First-principles data

Calculations on NaLiMnIBr<sub>3</sub> in P1 with vdW-DF-C09 (remark: doubtful: it includes the strain energy of another functional's geometry) yield a ΔH<sub>mix</sub> relative to NaLiMnI<sub>4</sub> (I-4) and NaLiMnBr<sub>4</sub> (I-4) of -7.418 meV per atom. With vdW-DF-C09, we obtain for NaLiMnI<sub>2</sub>Br<sub>2</sub> in C2 (remark: doubtful: it includes the strain energy of another functional's geometry) a ΔH<sub>mix</sub> relative to NaLiMnI<sub>4</sub> (I-4) and NaLiMnBr<sub>4</sub> (I-4) of -23.49 meV per atom.